Q: What does PBEsol give for a Cd$_{Al}$ center in CTAS (Ca$_3$Al$_3$Si$_2$TaO$_{14}$) (1 in every 9 substituted)?
A: The substitution energy E$_{sub}$ is 7.42 eV.

Q: What does PBEsol+DMFT give for MgScTiS$_4$ in Imma, No. 74?
A: The largest persistent d-electron local moment in the paramagnet is 0.817 μ_B and the maximum short-time (τ = 0) d-shell moment is 1.523 μ_B.

Task: estimate the r²SCAN result for a (110)-oriented slab of LaCoPdP$_2$ (~8 Å thick ({100} of the parent tetragonal lattice), outermost Co replaced by Fe).
Answer: computed VBM–CBM gap 0.00 eV

Q: What does HSE06 give for a Ca$_{Sn}$ center in Cu3Au-type Pt$_3$Sn (1 in every 8 substituted)?
A: The average DOS within approximately ±0.4 eV of the Fermi level is 0.338 states/eV per atom.

Q: What does PET-MAD-S 1.6 (machine-learned potential) give for Sc$_8$TaSbS$_4$ in Amm2, No. 38?
A: The heat of formation is -1.33 eV per atom.

Q: What does PBEsol give for a La$_{Eu}$ center in EuPt$_4$In in F-43m, No. 216 (1 in every 4 substituted)?
A: The substitution energy E$_{sub}$ is -0.54 eV.

Task: estimate the HSE06 result for an Ag$_{Ca}$ center in infinite-layer CaCuO$_2$ (1 in every 8 substituted).
Answer: substitution energy E$_{sub}$ 6.64 eV

Q: What does SevenNet-l3i5 (machine-learned potential) give for a Zn$_{Al}$ center (6-fold site) in Bi$_2$Al$_4$O$_9$ in Pbam, No. 55 (1 in every 8 substituted)?
A: The substitution energy E$_{sub}$ is 5.64 eV.

Q: What does MGGAC give for a Pb$_3$SeTe$_2$(001) slab in Immm, No. 71 (d$_{slab}$ = 20.1 Å)?
A: The conduction band minimum below the vacuum level is 4.29 eV.

Q: What does r²SCAN give for Zr$_2$VN$_2$ in C2/m, No. 12?
A: The average DOS within approximately ±0.2 eV of the Fermi level is 0.391 states/eV per atom.

Q: What does r2SCANh give for Cd$_2$HgSeTe$_2$ in I-4m2, No. 119?
A: The computed VBM–CBM gap is 0.81 eV.

Task: estimate the PBEsol result for the (001) surface of Ti2NbGe6 in C222 (6.7 Å film).
Answer: WF 4.18 eV